Computed values

Stillinger-Weber (force field) gives Zn2SSe [P3m1] (-1.2% biaxial strain in the (0001) plane) a volume of 21.1 Å³ per atom.
SevenNet-0 (machine-learned potential) gives cesium thallium lead fluoride (CsTlPb2F6) [R3, No. 146] a volume of 22.5 Å³ per atom.